RbInO2 in R3m; HSEsol; volume 15.1 Å³/atom
MgYCu4 in F-43m; HSE06 (remark: without LO-TO splitting); highest zone-center phonon 243 cm-1
Nb2Ni in I4/mcm; HSE06; elastic constant C33 342.6 GPa; elastic constant C44 66.76 GPa; Poisson's ratio (Hill average) 0.372; longitudinal speed of sound in a polycrystal 5.718 km/s; transverse speed of sound in a polycrystal 2.580 km/s; elastic Debye temperature 348.0 K
Y2H2O2SeS in Pm; SevenNet-0 (machine-learned potential); lowest optical phonon at the zone centre (negative if imaginary) 48.10 cm⁻¹
YSc2In3N6 in P-3m1; PBEsol (remark: without LO-TO splitting); highest zone-center phonon 608 cm-1
Sr3Ti2SnO9 in P-3m1; r2SCAN; lowest optical phonon at the zone centre (negative if imaginary) 65.67 cm⁻¹; mean electronic relative permittivity 4.836; long-wavelength refractive index (mean over directions) 2.199; birefringence (extraordinary less ordinary index) -0.020
Ru5Co in P4/mmm; PBEsol (remark: doubtful); magnetic moment 0.00 μB/atom
Li2CdI4 in I-42m; PBEsol; volume 35.6 Å³/atom
CsRb2KS2 in P-4m2; BLYP; bulk modulus 14 GPa
La5YO9 in P31m; r²SCAN+D3(BJ); hole mass (harmonic mean over directions) 2.421 m_e
Ti3Ir2NiZn3 in P-62m; r2SCAN (remark: doubtful: the average over energy may be far from the value at the Fermi level itself, and can even change the other way); density of states within about 0.2 eV of the Fermi level 0.715 states/eV per atom
Sr6SnGeNF in F-43m; PBEsol; formation energy -1.17 eV/atom
ScSn2TaO6 in Amm2; PBEsol (remark: without LO-TO splitting); highest zone-center phonon 739 cm-1
VClBr3 in Pmn21, at a pressure of 1 GPa; r²SCAN+D3(BJ); largest spin moment on one atom 0.972 μB
CuSbS in Pnma; PET-OMAD-S (machine-learned potential); bulk modulus 63 GPa
Fe5CoTe6 in R-3; r2SCAN; volume 20.2 Å³/atom